DFT results

- 6H-ZnS (space group #186), initial structure: P63mc, variant 2: DFT-r2SCAN density 4.136 g/cm³, mean distance to the nearest neighbour 2.333 Å, lattice constant a 3.809 Å, lattice constant c 18.68 Å, shortest distance from Zn to another atom 2.332 Å [experimental value: density = 4.099 g/cm³ (6H), a = 3.82, c = 18.71 Å (6H)]
- ZnO (space group #216), biaxially strained by -4.5% in the (110) plane: DFT-PBEsol density 5.965 g/cm³, mean distance to the nearest neighbour 1.951 Å, shortest distance from O to its first shell of neighbours 1.951 Å, longest distance from O to its first shell of neighbours 1.954 Å, strain normal to the (110) plane 4.883 % [experimental value: unstrained ZnO (phase not stated): density = 5606 kg/m³, or 5.606 g/cm³ (hexagonal)]
- NiPtAgAl (space group #216): DFT-PBEsol density 11.53 g/cm³, mean distance to the nearest neighbour 2.629 Å, lattice constant a 6.072 Å, mean distance from the Ni site to its 8 nearest neighbours 2.629 Å
- LiGaTe2 (space group R3m): DFT-PBE density 4.498 g/cm³, mean distance to the nearest neighbour 2.625 Å, lattice constant a 4.411 Å, lattice constant c 21.82 Å, mean distance from the Ga site to its 4 nearest neighbours 2.733 Å
- BaCaPd4Sb4 (space group I4/mmm): DFT-r2SCAN density 7.395 g/cm³, mean distance to the nearest neighbour 2.869 Å, lattice constant a 6.332 Å, lattice constant c 12.21 Å, mean distance from the Sb site to its 6 nearest neighbours 2.822 Å
- zinc-blende HgSe, biaxially strained by +1.2% in the (001) plane: DFT-r2SCAN density 7.779 g/cm³, mean distance to the nearest neighbour 2.687 Å, shortest distance from Se to its first shell of neighbours 2.687 Å, longest distance from Se to its first shell of neighbours 2.687 Å, strain normal to the (001) plane -1.871 % [experimental value: unstrained HgSe (zincblende, F-43m): density = 8.24 g/cm³]
- Ge₇C (space group #156): DFT-PBEsol density 5.364 g/cm³, mean distance to the nearest neighbour 2.287 Å, lattice constant a 3.830 Å, lattice constant c 12.68 Å, mean distance from the C site to its 4 nearest neighbours 2.212 Å
- CuPb₃O₄ (space group #42): rev-vdW-DF2 density 8.103 g/cm³, mean distance to the nearest neighbour 2.099 Å, lattice constant a 7.924 Å, lattice constant b 7.933 Å, lattice constant c 9.769 Å, mean distance from the Pb site to its 4 nearest neighbours 2.347 Å
- NiCo₂Te₄ (space group #227): DFT-PBEsol density 8.043 g/cm³, mean distance to the nearest neighbour 2.447 Å, lattice constant a 10.43 Å, mean distance from the Te site to its 4 nearest neighbours 2.493 Å
- Ta₂O₅ (space group #139): DFT-PBEsol density 5.551 g/cm³, lattice constant a 5.251 Å, lattice constant c 9.588 Å [experimental value: Ta2O5 (orthorhombic): density = 8.02 g/cm³ (theoretical density)]
- CuAu-type NiPt: DFT-PBE density 15.73 g/cm³, mean distance to the nearest neighbour 2.642 Å, lattice constant a 2.719 Å, lattice constant c 3.624 Å, shortest distance from Pt to another atom 2.642 Å
- GaP, biaxially strained by -1% in the (110) plane: DFT-PBEsol density 4.226 g/cm³, mean distance to the nearest neighbour 2.337 Å, shortest distance from Ga to its first shell of neighbours 2.337 Å, longest distance from Ga to its first shell of neighbours 2.348 Å, strain normal to the (110) plane 0.573 % [experimental value: unstrained GaP (F-43m): density = 4.129 g/cm³ (300 K)]